formula  case  method  remark  core-level Cl 2p3/2 binding energy (from the vacuum level of the adsorbate-free surface, calibrated to one measured line) [eV]
OH-terminated m-HfO2(-111) (terminal OH: 2.3 nm⁻², bridging OH: 2.3 nm⁻²)  Cl atom (in CH3Cl2Si; bonded to Si; accepting an H bond from O) of reacted SiMeCl3 (split into CH3Cl2Si (on Hf and O) and Cl (on Hf)), coverage 0.76 per nm²  r2SCAN ΔSCF on r2SCAN+rVV10 geometries  its lab check passed, but had no case like this; other products may be lower  205.18